DFT results

TASK run on B interstitial near the SiO₂/Si₃N₄ interface, 1.1 Å into the amorphous Si3N4 from interface 2, bonded to 1 N + 2 O at charge +3, bonded to 1 N + 1 O + 1 Si at charge -1 (remark: one site in one model; a metastable level in HSE06; the glass itself may hold the carrier; includes a wider rearrangement of the stack; its rebonding leaves an atom further out short of a bond; the defect moves or rebonds away from this site; the same calculation in HSE06 missed its lab check) finished: transition level above valence band of amorphous Si3N4 (+2/+1) = 0.07 eV